{"compound": "HfSiO₄ (amorphous)", "system": "one He atom, at one cell's bottleneck, in a ring of 3 Hf, 2 Si and 5 O atoms, centred 2.01 Å from the nearest atom of the undisturbed glass, closest contact He to O 2.28 Å, at the transition state", "method": "r2SCAN+rVV10", "remark": "a learned potential made the glass", "ω_harm of the guest (highest mode, fixed host) [1/cm]": 540, "2nd highest harmonic frequency from the guest-only partial Hessian [1/cm]": 300}
{"compound": "gas-phase dissociative ionization e⁻ + GaHEt2 → GaEt2 + H⁺ + 2 e⁻", "method": "CCSD(T)//ωB97X-D3(BJ)", "remark": "not checked against measurements", "thermochemical reaction threshold ΔE(0 K) [eV]": 17.04}
{"compound": "baddeleyite (zirconia)", "system": "Pd-on-Zr substitution", "method": "r²SCAN", "closest palladium–oxygen distance, charge state -2 [Å]": 1.97, "magnitude of the Pd displacement from its lattice site for defect charge -2 [Å]": 0.79, "closest palladium–oxygen distance, charge state -3 [Å]": 2.07, "magnitude of the Pd displacement from its lattice site for defect charge -3 [Å]": 0.80, "closest palladium–oxygen distance, charge state -4 [Å]": 1.96, "magnitude of the Pd displacement from its lattice site for defect charge -4 [Å]": 1.28}
{"compound": "free pair of neutral argon and indium atoms", "system": "lowest electronic state found, the interaction energy over the bare nuclei's repulsion", "method": "scalar-relativistic r2SCAN", "remark": "not checked against measurements", "ratio of the interatomic potential to the unscreened nuclear Coulomb repulsion at 3.25 Å": 2.52e-06}